Computed values

Compound  Space group  System  Theory  Mean atomic volume [A^3/atom]
intermetallic Cu₄Ag₂Al₉  C2/m  +0.75% [010] uniaxial strain  N12  14.7
Pd5Ag  C2/m  -  r²SCAN  15.3
intermetallic Nb₂Cu₅Al  Pmmm  -  PBEsol  13.7
intermetallic CeAu₂Sn₂  I4/mmm  -  LDA  22.9
intermetallic Mo₂CoPtAl₈  R3  (101̄0) plane strained biaxially by -1.5%  r²SCAN  14.3
intermetallic Nb₇Cr  I4/mmm  -  r²SCAN  17.2
Li2MgBr4  Cmmm  -0.8% uniaxial strain along [010]  SevenNet-0 (machine-learned potential)  24.3
NdPt₂SiGe  I4mm  -  PBEsol  17.9
intermetallic Li₈Zn  I4/mmm  -  r²SCAN  18.1
C₆H₁₆B₂Cl₄N₂  P1̄  (001) plane strained biaxially by +1.5%  r2SCAN+D3(BJ)  10.0
barium bismuth sulfide Ba₂Bi₂S₇  Imma  -  r²SCAN  28.8
cadmium mercury zinc selenide CdHg₃Zn₄Se₈  P3m1  (101̄0) plane strained biaxially by -0.8%  MACE-MPA-0 (machine-learned potential)  26.9